Simulation summary

At the DFT (LDA) level, a TiN(110) slab (6.0 Å film) shows a density of states within about 0.2 eV of the Fermi energy of 0.514 states/eV per atom.
At the DFT-PBE level, a tetragonal NiCoHfSi2(100) slab (space group I-4m2) (3.7 Å film) shows a density of states within about 0.2 eV of the Fermi energy of 0.581 states/eV per atom.
According to DFT-PBEsol, the (101) surface of L10 NiFe (space group P4/mmm) (10.1 Å film) has a density of states within about 0.2 eV of the Fermi energy of 0.887 states/eV per atom, a spin polarisation of the electronic states near the Fermi level of -55.14 % and a largest atomic spin magnetic moment of 2.733 μ_B.
According to DFT-PBEsol, a (010) film of NiCu5 (about 11 Å thick, with Fe for the outermost Cu) has a density of states within about 0.2 eV of the Fermi energy of 0.832 states/eV per atom, a spin polarisation of the electronic states near the Fermi level of -55.83 % and a largest atomic spin magnetic moment of 2.793 μ_B.